Calculated properties

the reaction Ru(cymene)(chd)* → Ru(cyclo[CH2CHCHCHCHCH])(cymene)* + H* on Ru(0001) (chd: 1,3-cyclohexadiene, cymene: p-cymene) was studied in rev-vdW-DF2 (remark: this method puts whole depositions too far uphill), where its reaction energy (each species adsorbed separately) equals -2.55 eV.